DFT results

With Stillinger-Weber (force field), we obtain for ordered CdSe<sub>0.5</sub>Te<sub>0.5</sub> [P3m1] a mean atomic volume of 30.7 Å³/atom.
With DFT (PBEsol), we obtain for Mo<sub>2</sub>O<sub>9</sub>W [P-3m1] (at 2.5 gigapascals) a ΔV/V of -1.046 %.